First-principles data

hydroxylated α-cristobalite SiO₂(101) (single silanols, 4.9 OH/nm²), C atom (in a molecule with no bond to the surface; bonded to 2 H, O and C; one of 2 alike) of intact adsorbed ethylene glycol, coverage 0.61 per nm²; HSE06 ΔSCF on r2SCAN+rVV10 geometries (remark: its lab check passed, but had no case like this); C 1s binding energy (referenced to the vacuum level of the adsorbate-free surface, calibrated to one measured line) 292.61 eV
extra Co atom in H-free amorphous silicon oxycarbide with 9% C, charge 0, mean over cells; r2SCAN (remark: the glass is a bond-switching model; an electronic state is unsure); Bader charge of Co at the migration saddle point 0.10 e; total spin magnetic moment at the top of the migration barrier 1.7 μ_B; distance between Co and the closest neighboring atom in the activated state of migration 2.03 Å; glass strain energy at the top of the migration barrier 2.33 eV
fluorinated m-HfO₂(1̄11) (18.3 F/nm²), one impact of a neutral 75 eV Ar atom, incident along the normal, on a line that passes 1.14 Å from F 1.0 Å above the top and 1.30 Å from Hf 0.5 Å below the top, slab at 0 K; r2SCAN molecular dynamics (remark: one trajectory, not a mean); maximum depth d_max of Ar below the topmost host atom (negative above it) 2.17 Å; minimum projectile–F distance along the trajectory 1.50 Å; minimum projectile–Hf distance along the trajectory 1.73 Å; minimum projectile–O distance along the trajectory 1.38 Å; largest recoil energy imparted to any one oxygen atom of the target 17.85 eV; largest recoil energy imparted to any one hafnium atom of the target 6.15 eV
zircon (ZrSiO₄), Si vacancy defect neighboring substitutional F on the O site (Vac_Si–F_O), in its lowest form at each charge; HSE06 (remark: not checked against measurements); trace of the relaxation volume tensor for q = -3, EF at the VBM 10.4 Å³; Ω_rel for q = -3 with EF at the conduction-band minimum -2.8 Å³; rate of change of the formation energy with equibiaxial tensile strain in (001), charge -3, Fermi level at the top of the valence band -122 meV/%; strain sensitivity of the defect formation energy under [100] uniaxial tensile stress, signed minimum over orientations (q = -3, Fermi level at VBM) -71 meV/%; strain coefficient of the formation energy (tension positive) for uniaxial loading along [100] with free lateral relaxation, most positive over orientations, charge -3, Fermi level at EV -45 meV/%
bond scission of adsorbed CO₂ that gives CO* and O* on rhodium (100); rev-vdW-DF2 (remark: not checked against measurements); reaction energy with each species adsorbed separately -0.68 eV
NbN (P6̄m2), interstitial In (Inᵢ); PBEsol on r2SCAN geometries (remark: not checked against measurements; it pushes an atom of Nb off its site); dissolution energy of In, referenced to bulk In 14.01 eV
dissociation of adsorbed CH₃CH₂OH into adsorbed CH₃CH₂O and H on CO-precovered Ir(111) (7.8 CO per nm²), 1.03 nm² cell; optB88-vdW//rev-vdW-DF2 (remark: the same calculation in rev-vdW-DF2 missed its lab check on clean surfaces' barriers; the layer rearranges into a higher form than its reference, and a lower one may exist; any barrier to entering the layer is left out); transition-state energy referenced to the vapor-phase reactant 0.17 eV
layered hexagonal GaN doped with 33.3 cat% Gd, held flat, clamped to the wurtzite phase's (0001) plane at -1% biaxial strain, one quasi-random Ga32Gd16N48 cell; r2SCAN+rVV10; average AIM (Bader) charge of Ga 1.60 e; average AIM (Bader) charge of Gd 1.89 e; average AIM (Bader) charge of N -1.70 e
amorphous GaZnO_x (Ga/Zn = 1/1), Zn atom (bonded to 4 O at 1.90 to 2.04 Å) (the higher in coupling of 2 such), defect-free, quenched sample 8; LAK on r2SCAN geometries (remark: such values missed their lab check; a learned potential made the glass; the sign means little, as η is near 1); ⁶⁷Zn quadrupolar coupling constant C_Q 21.2 MHz
m-ZrO₂, O interstitial neighboring substitutional Si on the Zr site (Oᵢ–Si_Zr), charge -2, at a 3-fold site of O, C1 symmetry; HSE06 at r2SCAN's lattice; average Si–O bond length (4 bonds of the defect Si, 72-site supercell, single k-point) 1.651 Å; average O–Zr bond length (2 bonds of the defect O, 72-site supercell, single k-point) 2.082 Å
cubic In₂O₃, substitutional Zn on the In site neighboring substitutional Ge on the In site (Zn_In–Ge_In), charge +1, spin 1/2, on the In site with 6 O at a mean 2.18 Å and the In site with 6 O at a mean 2.19 Å, about C1 symmetry; r2SCAN on HSE06 geometries (remark: a lower, rearranged state exists); net spin magnetization summed over all Ge sites 0.00 electrons; net spin magnetization summed over all In sites -0.02 electrons; net spin magnetization summed over all O sites 0.99 electrons; net spin magnetization summed over all Zn sites 0.03 electrons
w-AlN, substitutional Si on the Al site neighboring substitutional O on the N site (Si_Al–O_N), charge 0, Cs symmetry, local vibrational mode: the 2nd highest of 2, mostly of atoms other than the defect's O and Si, in a phonon gap; RPBE at r2SCAN's lattice (remark: its lab check passed, but had no case like this); wave number within the harmonic approximation 590 1/cm